Mn₅Co₆Cd in No. 65
functional: SevenNet-l3i5 (machine-learned potential)
Voigt–Reuss–Hill shear modulus: 53.84 GPa
VRH Young's modulus: 138.9 GPa
VRH Poisson's ratio: 0.290
longitudinal sound velocity vl (polycrystalline): 4.716 km/s
transverse elastic wave velocity in the polycrystal: 2.565 km/s
θD from the mean sound velocity: 366.8 K

CaTiSiGeO₇ in No. 1
functional: MACE-MPA-0+D3(BJ) (machine-learned potential)
Voigt–Reuss–Hill shear modulus: 62.57 GPa
VRH Young's modulus: 163.3 GPa
VRH Poisson's ratio: 0.305
longitudinal sound velocity vl (polycrystalline): 7.717 km/s
transverse elastic wave velocity in the polycrystal: 4.085 km/s
θD from the mean sound velocity: 592.1 K

UPb₂ in No. 65
functional: PET-OMat-S (machine-learned potential)
Voigt–Reuss–Hill shear modulus: 23.72 GPa
VRH Young's modulus: 61.79 GPa
VRH Poisson's ratio: 0.303
longitudinal sound velocity vl (polycrystalline): 2.559 km/s
transverse elastic wave velocity in the polycrystal: 1.362 km/s
θD from the mean sound velocity: 148.8 K

ordered RbK₀.₂₅Na₀.₂₅Li₀.₅Te in No. 121, at the lattice parameters of Rb₄NaAgLi₂Te₄
functional: PET-OMat-S (machine-learned potential)
Voigt–Reuss–Hill shear modulus: 8.24 GPa
VRH Young's modulus: 22.07 GPa
elastic stiffness coefficient c11: 39.66 GPa
elastic stiffness coefficient c12: 11.42 GPa
elastic stiffness coefficient c13: 17.58 GPa
elastic stiffness coefficient c33: 32.87 GPa

titanite-type CaSi2O5 in C2/c
functional: DFT (PBEsol)
Voigt–Reuss–Hill shear modulus: 70.11 GPa
VRH Young's modulus: 185.0 GPa
VRH Poisson's ratio: 0.319
longitudinal sound velocity vl (polycrystalline): 8.538 km/s
transverse elastic wave velocity in the polycrystal: 4.398 km/s

Li₄NiN₂ in No. 71
functional: PET-OMat-S (machine-learned potential)
remark: not the ground state
Voigt–Reuss–Hill shear modulus: 27.84 GPa
VRH Young's modulus: 70.02 GPa
VRH Poisson's ratio: 0.258
longitudinal sound velocity vl (polycrystalline): 6.199 km/s
transverse elastic wave velocity in the polycrystal: 3.542 km/s
θD from the mean sound velocity: 508.5 K

SrMg₂P₂O₈ in No. 147
functional: MACE-MPA-0 (machine-learned potential)
Voigt–Reuss–Hill shear modulus: 28.01 GPa
VRH Young's modulus: 74.31 GPa
elastic stiffness coefficient c11: 115.0 GPa
elastic stiffness coefficient c12: 52.01 GPa
elastic stiffness coefficient c13: 49.78 GPa
elastic stiffness coefficient c33: 109.4 GPa

CdGe₂ in No. 166
functional: PET-OMat-S (machine-learned potential)
Voigt–Reuss–Hill shear modulus: 13.21 GPa
VRH Young's modulus: 36.04 GPa
elastic stiffness coefficient c11: 73.60 GPa
elastic stiffness coefficient c12: 25.10 GPa
elastic stiffness coefficient c13: 32.45 GPa
elastic stiffness coefficient c33: 69.79 GPa

ordered AgAl₀.₅Ga₀.₅O₂ in No. 12
functional: MACE-MPA-0 (machine-learned potential)
Voigt–Reuss–Hill shear modulus: 61.72 GPa
VRH Young's modulus: 162.5 GPa
elastic stiffness coefficient c11: 241.5 GPa
elastic stiffness coefficient c12: 86.47 GPa
elastic stiffness coefficient c13: 67.08 GPa
elastic stiffness coefficient c33: 439.3 GPa

Cs₂YScSe₄ in No. 164
functional: SevenNet-l3i5 (machine-learned potential)
Voigt–Reuss–Hill shear modulus: 17.61 GPa
VRH Young's modulus: 45.00 GPa
elastic stiffness coefficient c11: 57.52 GPa
elastic stiffness coefficient c12: 22.11 GPa
elastic stiffness coefficient c13: 20.51 GPa
elastic stiffness coefficient c33: 62.12 GPa

Hg₆S₅Se in No. 21
functional: Stillinger-Weber (force field)
Voigt–Reuss–Hill shear modulus: 23.17 GPa
VRH Young's modulus: 62.17 GPa
VRH Poisson's ratio: 0.341
longitudinal sound velocity vl (polycrystalline): 3.513 km/s
transverse elastic wave velocity in the polycrystal: 1.724 km/s
θD from the mean sound velocity: 195.6 K

InGa₄AlAs₆ in No. 25
functional: PET-MAD-S 1.6 (machine-learned potential)
Voigt–Reuss–Hill shear modulus: 37.36 GPa
VRH Young's modulus: 93.47 GPa
VRH Poisson's ratio: 0.251
theoretical Vickers hardness (Hv, empirical model): 5.641 GPa
longitudinal sound velocity vl (polycrystalline): 4.705 km/s
transverse elastic wave velocity in the polycrystal: 2.713 km/s